According to r²SCAN+rVV10, YScSb (space group I4/mmm, No. 139) has an Y 4d PDOS per atom integrated over occupied states of 2.2, an occupied Y 4d band centre relative to EF of -2.07 eV, a Sc 3d PDOS per atom integrated over occupied states of 1.9, an occupied Sc 3d band centre relative to EF of -1.35 eV, a Sb 5s PDOS per atom integrated over occupied states of 1.5 and an occupied Sb 5s band centre relative to EF of -10.08 eV.